Simulation summary

Ge(110) surface with each topmost Ge atom bonded to one H atom, etch step (*Ge)(*GeH)2GeF + H2O(g) → (*GeH)2GeF(OH) + *GeH (H2O breaking the Ge-Ge back bond), cell area 1.36 nm²; HSE06-D3(BJ)//r²SCAN+rVV10 with a ωB97M-V cluster correction (remark: not checked against measurements); binding energy of the reactant to the surface (negative if bound) -0.27 eV; product energy relative to the separated reactants 0.31 eV
indium gallium oxide (amorphous, 2 In per 1 Ga), O atom (neighbours In at 2.11 Å (which has 5 O), In at 2.12 Å (6 O), In at 2.29 Å (5 O), In at 2.57 Å (6 O); 2.57 Å from the defect) at an O vacancy (charge 0; the missing O was bonded to 3 In; nearest metals In at 1.6 Å, In at 1.9 Å, In at 2.3 Å, In at 3.3 Å and In at 3.5 Å); r²SCAN with half a core hole (remark: such values missed their lab check; a learned potential made the glass); O K-edge onset energy relative to that of the same atom in the defect-free cell -0.38 eV; O K-edge XAS centroid shift vs. the same atom in the defect-free structure -0.24 eV
hydroxylated α-cristobalite SiO₂(101) (single silanols, 4.9 OH/nm²), surface O atom (bonded to Si, and to Si of the adsorbate; 0.1 Å above the adsorbate-free surface's top heavy atom) beside the adsorbed product of the step O-SiMe2(NMe2)* + O3 → O-SiMe(NMe2)(OOOMe)* (earlier: SiMe2(NMe2)2 binds at O-H and loses NMe2 as HNMe2), θ = 0.61 nm⁻²; r²SCAN+rVV10 (remark: the product may have lower forms); interatomic distance between bonded O and Si atoms 1.61 Å; surface–adsorbate O–Si bond length 1.63 Å
N-covered Rh(111) at a coverage of 8.0 N atoms/nm², starting from the clean surface, reaction 1/2 N2(g) → N(surface), 0.75 nm² supercell; r²SCAN+rVV10 (remark: this method missed its lab check; r2SCAN+rVV10's magnetism here may be an artefact); mean differential reaction energy over the range from zero to this coverage -0.10 eV; average reaction energy from 5.4 per nm² to this coverage 0.60 eV